Within optB88-vdW//rev-vdW-DF2, N2H4(ads) → 2 NH2(ads) on Mo(110) with 8.0 preadsorbed O atoms per nm² (lateral cell area: 1.12 nm²) (remark: not checked against measurements) is found to have a surface reaction energy ΔE, each adsorbate in its own cell of -2.17 eV.